Calculated properties

Crystal	Symmetry	System	Theory	Density of states within about 0.4 eV of the Fermi energy [states/eV per atom]
MgAlB<sub>4</sub>	Immm, #71	-	LDA	0.141
WMoRu<sub>6</sub>	P-6m2, #187	V<sub>Ru</sub>[0] (site 2 of 2), 24-atom host supercell	PBE	0.965